Calculated properties

Formula; Case; Functional; Remark; Log10 of the net rate per site in s⁻¹, ignoring competing reactions (150 °C); Log10 of the net rate per site in s⁻¹, ignoring competing reactions (250 °C); Log10 of the net rate per site in s⁻¹, ignoring competing reactions (350 °C); Log10 of the net rate per site in s⁻¹, ignoring competing reactions (450 °C)
NH₂-terminated α-cristobalite SiO₂(101) (4.9 NH₂/nm²); "reaction BuSH → SBu* + H* (by S-H scission, opening one of the surface's Si-O bonds; BuSH = butanethiol), 1.63 nm² cell, gas at 10 Pa"; transition-state theory on r²SCAN+rVV10; "this method missed its lab check on sticking probabilities; the product can fall back, so it assumes a further step that takes 1 s; the slab has a lower form; the surface is metastable, as it has a lower form; with estimated vibrations"; -29.8; -27.0; -25.1; -23.8